Simulation summary

Compound, Functional, z(Mo) − z(top atoms of clean surface) [angstrom], Distance of Mo from the ideal lattice position [angstrom], Shortest Mo–W distance [angstrom], Bader net atomic charge Q(Mo) [e], max. host atom displacement [angstrom]
Mo-doped W(100) (one substitutional Mo in the topmost layer), rev-vdW-DF2, 0.01, 0.01, 2.50, 0.01, 0.03